DFT results

Task: estimate the DD-PBE0 on HSE06 geometries result for the Liᵢ–v_{Si} center in silicon-I (charge +1, spin 1, about Cs symmetry, nucleus: Si with 4 Si at 2.35 to 2.36 Å, 3.65 Å from the atom with the most spin, mean of 2 alike).
Answer: net unpaired spin inside the atomic Voronoi polyhedron 0.032 electrons